Calculated properties

Calculations on Ba2 Si1 Te4 (No. 11) with r²SCAN+rVV10 yield a first-stage gravimetric tellurium release capacity of 7.8 %.